{"formula": "pristine am-Al₂O₃ surface", "case": "C atom (bonded to 3 H, and to Al of the surface) of intact adsorbed InMe3, at a coverage of 0.90/nm²", "xc": "PBEsol ΔSCF on r2SCAN+rVV10 geometries", "remark": "its lab check passed, but had no case like this; one small patch, and a learned potential made the glass; partly dissociated, with a bond stretched by over 18%; at best metastable, as a reacted form is lower", "C 1s core ionization energy (relative to the vacuum level of the surface with no adsorbate, calibrated using one experimental peak) [eV]": 289.35}
{"formula": "hydroxylated monoclinic HfO₂(1̄11) surface (2.3 terminal OH/nm², 2.3 bridging OH/nm²)", "case": "C atom (in C4H10Ga; bonded to 3 H and C; 1.4 Å above the adsorbate-free surface's top heavy atom) of the adsorbed product of the step O-H* + GaEt3 → O-GaEt2* + C2H6, at a coverage of 0.76/nm²", "xc": "HSE06 ΔSCF on r2SCAN+rVV10 geometries", "remark": "its lab check passed, but had no case like this; the product may have lower forms", "C 1s core ionization energy (relative to the vacuum level of the surface with no adsorbate, calibrated using one experimental peak) [eV]": 289.79}
{"formula": "hydroxylated α-cristobalite SiO₂(101) (single silanols, 4.9 OH/nm²)", "case": "C atom (in C3H8O2V; bonded to 3 H and C; one of 2 alike) of the adsorbed product of the step O-VO(OiPr)2* → O-VHO(OiPr)* + Me2C=O (earlier: VO(OiPr)3 binds at O-H and loses OiPr as iPrOH), at a coverage of 0.61/nm²", "xc": "HSE06 ΔSCF on r2SCAN+rVV10 geometries", "remark": "its lab check passed, but had no case like this; the product may have lower forms", "C 1s core ionization energy (relative to the vacuum level of the surface with no adsorbate, calibrated using one experimental peak) [eV]": 290.28}
{"formula": "clean (0001) surface of β-Si₃N₄", "case": "C atom (bonded to 3 H and Si; one of 3 alike) of intact adsorbed SiHMe3, at a coverage of 0.67/nm²", "xc": "r2SCAN ΔSCF on r2SCAN+rVV10 geometries", "remark": "its lab check passed, but had no case like this; the surface is metastable, as it has a lower form; at best metastable, as a reacted form is lower", "C 1s core ionization energy (relative to the vacuum level of the surface with no adsorbate, calibrated using one experimental peak) [eV]": 290.10}